Calculated properties

Task: estimate the r²SCAN+rVV10 result for a surface Si atom (bonded to 4 Ni and Si, and to N of the adsorbate; level with the adsorbate-free surface's top heavy atom) beside intact adsorbed trisilylamine on clean NiSi(010) surface (indexed in Pnma with b as the shortest axis) (coverage 0.89 per nm²) (remark: the thin slab distorts; the surface is metastable, as it has a lower form; partly dissociated, with a bond stretched by over 18%; at best metastable, as a reacted form is lower).
Answer: shortest bond length Si-Ni 2.29 Å, longest bond length Si-Ni 2.73 Å, bond length Si-Si 2.42 Å and bond length Si-N (to the adsorbate) 1.89 Å